Calculated properties

Calculations on a Hf atom (bonded to 6 O at 1.97 to 2.19 Å; 2.7 Å from the defect's centre; 1.7 Å into the monoclinic HfO2 from the interface) at interstitial H (charge +1; 0.2 Å into the monoclinic HfO2 from the interface) in a stack of m-HfO2(001)/a-SiO2 heterostructure with HSE06 ΔSCF (remark: atoms' shifts narrowly missed their lab check; one small model of the interface; the frozen core made Hf's shifts 21% too large in test molecules) yield a ΔEB(Hf 4f) relative to the average inside defect-free monoclinic HfO2 of 0.47 eV.